Within r2SCAN+D3(BJ), a nanosheet of NbTi2SnS8 in No. 5 (1 layer) is found to have an energy of cleavage of 0.38 J m-2.
Within HISS, ordered Cd0.8Hg0.2S0.8Te0.2 in No. 8 is found to have a calculated Eg^dir of 1.320 eV.
Within HSE, the neutral point defect Vac_Mg (site 2 of 3) in Mg5Pd in No. 123 (24-atom cell, Pd-rich) (remark: doubtful: it includes the strain energy of another functional's geometry) is found to have a formation energy E_f of 1.24 eV.
Within rVV10, a nanosheet of Sc2CF2 in No. 164 (2 layers) is found to have an IP of 5.11 eV.
Within TM, a sheet of MoReS4 in Pc (1 layer) is found to have a D(E) averaged from about 0.2 eV below to about 0.2 eV above EF of 0.584 states/eV per atom.
Within GGA-PBEsol, the point defect As_S (next to 3 Cd and 1 Zn) in ordered Cd0.875Zn0.125S0.25Se0.75 in No. 6 (1 in 4) (remark: doubtful) is found to have a total spin magnetic moment of the cell of 0.335 μ_B and a maximum local spin moment of 0.089 μ_B.
ScPtPdIn in No. 216 was studied in r²SCAN, where its volume per atom equals 17.4 Å³/atom.
A nanosheet of CdSn2I6 in No. 12 (2 layers) was studied in HSE06+D3, where its energy of cleavage equals 0.12 J m-2.